Calculated properties

the reaction Ru(cymene)(chd)* + O* → Ru(cymene)* + cyclo[CH(O)CH2CH2CHCHCH]* on Ru(10-15) (chd: 1,3-cyclohexadiene, cymene: p-cymene) was studied in rev-vdW-DF2 (remark: the barrier may be far too high, as the path may not begin at the reactant's lowest pose), where its Ru-C distance in the transition state (breaking bond) equals 2.61 Å, its C-O distance in the transition state (forming bond) equals 2.00 Å, its magnitude of the transition state's imaginary frequency (rigid slab) equals 383 cm-1, its net Bader charge on the adsorbate in the transition state equals -1.13 e and its zero-point correction to the forward barrier equals -0.09 eV.

Within RPBE, tungsten cluster containing 3 atoms, supported on silver(111) (lowest form found, unreacted with the surface) (remark: the same calculation in r2SCAN+rVV10 missed its lab check; rests on an intact structure that is metastable against reacting with the surface) is found to have a binding energy per atom against isolated adatoms (positive if bound) of 2.52 eV, an energy to detach one atom as an isolated adatom of 4.07 eV, an energy per atom relative to the bulk metal of 3.28 eV and a binding energy per atom against free atoms (positive if bound) of 4.37 eV.

Within B3LYP-D4/C-PCM, the intermediate in the aqueous cleavage of the Si-N bond of Si(OH)3-NH2 (a cluster model of silicon nitride) by H3PO4 with H3O⁺ (3 further explicit waters, etchant at 1 mol/L, its parts already together, associative path; at this point: adduct) is found to have a Si-N distance (bond to the leaving group) of 1.947 Å.

Bis(cyclopentadienyl)dimethylhafnium adsorbed on clean tungsten (110) surface (1.13 nm² cell, gas at 10 Pa) was studied in transition-state theory on rev-vdW-DF2//r²SCAN+rVV10 (remark: this method missed its lab check on desorption; the adsorbed molecule has a nearly broken bond), where its log10 of the equilibrium fractional coverage by the intact molecule, ignoring reactions (250 °C) equals 0.0.

Within HSE06, Nb incorporated on the Si sublattice (Nb_Si) in α-quartz silica (charge 0, spin 1/2, about C2 symmetry, nucleus: Si with 4 O at 1.61 Å, 3.22 Å from the atom with the most spin, mean of 2 alike) (remark: the isotropic part lacks core polarization) is found to have a principal ²⁹Si hyperfine value (smallest in size) of -3.42 MHz, a principal ²⁹Si hyperfine value (middle in size) of -3.85 MHz and a principal ²⁹Si hyperfine value (largest in size) of -6.06 MHz.

the reaction SiI3OCH(CH2N(CH3)2)(CH3)* → SiI2OCH(CH2N(CH3)2)(CH3)* + I* on Si-terminated NiSi2(111) was studied in harmonic transition-state theory on rev-vdW-DF2 (remark: this method missed its lab check on barriers), where its log10 of the forward rate constant in s⁻¹ (200 °C) equals 10.9, its log10 of the forward rate constant in s⁻¹ (300 °C) equals 11.3, its log10 of the forward rate constant in s⁻¹ (400 °C) equals 11.6, its log10 of the backward rate constant in s⁻¹ (300 °C, per site at unit coverages) equals 0.6 and its log10 of the reaction probability per collision from the gas (300 °C) equals 0.0.

iPrCpH adsorbed on bare Cu(111) (coverage 1.14 per nm², intact) was studied in rev-vdW-DF2 (remark: the same calculation in r2SCAN+rVV10 missed its lab check), where its adsorption energy (negative if bound) equals -0.86 eV.

the aqueous cleavage of the Si-Si bond of Si(BH3⁻)(SiH3)(OH)-SiH3 (a cluster model of silicon with boron) by OH⁻ (3 further explicit waters, etchant at 1 mol/L, an alternative to the lowest path found, direct path with no adduct) was studied in PBE0-D3(BJ)/SMD//B3LYP-D4 (remark: this method missed its lab check; continuum solvation is poor at so high a charge), where its Gibbs energy barrier at 25 °C (largest rise from the reactants or any minimum reached first) equals 83.0 kJ/mol.

Within r²SCAN+rVV10, the etch step *In + *OH + HI(g) → *In-I + H2O(g) (HI turning OH into H2O, with its I going to In) on amorphous InGaZnO4 with 6.9 OH per nm² (1.16 nm² cell) (remark: one patch of a glass that a learned potential made; the surface is metastable, as it has a lower form) is found to have a zero-point correction to the adsorption energy before reaction of 0.04 eV and a zero-point correction to the reaction energy (from the separated reactants to the separated products) of 0.07 eV.

The etch step (*Si)2(*SiCl)SiCl + Cl2(g) → (*Si)(*SiCl)SiCl2 + *SiCl (Cl2 breaking the Si-Si back bond) on Si(100) 2×1 with both atoms of every dimer bearing one Cl (1.18 nm² cell) was studied in ωB97M-V//r²SCAN+rVV10 (remark: not checked against measurements), where its adsorption energy before reaction (negative if bound) equals -0.15 eV and its reaction energy (from the separated reactants to the product) equals -1.74 eV.

Within HSE06-D3//r²SCAN+rVV10, HBr on β-Si3N4(0001) (6.0 F/nm², 6.0 NH/nm²) (coverage 0.67 per nm², intact) (remark: not checked against measurements) is found to have an adsorption energy (negative if bound) of -0.29 eV.

Within PBE0-D3(BJ)//ωB97X-D3(BJ), gaseous GaCl(OH2) (name: aquachlorogallium) (remark: not checked against measurements) is found to have a vertical ionization energy of 9.25 eV, an adiabatic ionization energy of 8.55 eV, an adiabatic electron affinity (the anion is in loosely held pieces) of 0.41 eV and an anion vertical detachment energy (the anion is in loosely held pieces) of 0.85 eV.